First-principles data

Crystal, Symmetry, Case, expt., Theory, Remark, Result
CaTlSeI, R3m, -, -, AK13, -, mean electronic relative permittivity 4.516; long-wavelength refractive index (mean over directions) 2.125; birefringence (extraordinary less ordinary index) 0.032
Rb2NaRhI4Br2, C2/m, at 2 GPa, -, r2SCAN, -, mean electronic relative permittivity 4.446; long-wavelength refractive index (mean over directions) 2.109
tetragonal Cu₂ScAlSe₄, No. 121, -, -, PBEsol, doubtful, mean electronic relative permittivity 8.764; long-wavelength refractive index (mean over directions) 2.960
rhombohedral YTlSe₂, No. 166, -, -, r2SCAN, -, mean electronic relative permittivity 7.221; long-wavelength refractive index (mean over directions) 2.687
monoclinic BeMg₃SeS₃, No. 8, -, -, PBEsol, -, mean electronic relative permittivity 4.655; long-wavelength refractive index (mean over directions) 2.158
monoclinic K₂Na₂SiCN₄, No. 8, -, -, r2SCAN+D4, -, mean electronic relative permittivity 3.000; long-wavelength refractive index (mean over directions) 1.732
CdCl3, C2, -, -, PBEsol, -, mean electronic relative permittivity 2.999; long-wavelength refractive index (mean over directions) 1.732
triclinic InBiTa₂O₈, No. 2, -, -, N12, -, mean electronic relative permittivity 5.559; long-wavelength refractive index (mean over directions) 2.358
orthorhombic Ba₄P₂O, No. 64, -, -, PBEsol, doubtful, mean electronic relative permittivity 8.483; long-wavelength refractive index (mean over directions) 2.913
orthorhombic Ta₂O₅, No. 65, +1.6% biaxial strain parallel to (010), "unstrained Ta2O5 (phase not stated): electronic permittivity = 4.8, refractive index = 2.24 (single crystal, at 514.5 nm)", LDA, -, mean electronic relative permittivity 5.685; long-wavelength refractive index (mean over directions) 2.384
LiNbS3, R3c, -, -, BLYP, doubtful, mean electronic relative permittivity 13.41; long-wavelength refractive index (mean over directions) 3.663
hexagonal BaCl₂, No. 189, -, "BaCl2 (α, Pnma): refractive index = 1.73 (at 589 nm)", r2SCAN+D3(BJ)-ATM, -, mean electronic relative permittivity 3.107; long-wavelength refractive index (mean over directions) 1.763; birefringence (extraordinary less ordinary index) -0.022
Au2InAlS2Se2, C2, -3% biaxial strain in the (010) plane, -, PBEsol, -, mean electronic relative permittivity 8.658; long-wavelength refractive index (mean over directions) 2.942
rhombohedral Pb₂HfZrO₆, No. 146, -, -, r2SCAN, -, mean electronic relative permittivity 4.432; long-wavelength refractive index (mean over directions) 2.105; birefringence (extraordinary less ordinary index) -0.133
cubic Rb₃OI, No. 221, -, -, N12, doubtful, mean electronic relative permittivity 3.424; long-wavelength refractive index (mean over directions) 1.850
Mg2Cd3S5, Imm2, -, -, PBEsol, -, mean electronic relative permittivity 5.294; long-wavelength refractive index (mean over directions) 2.301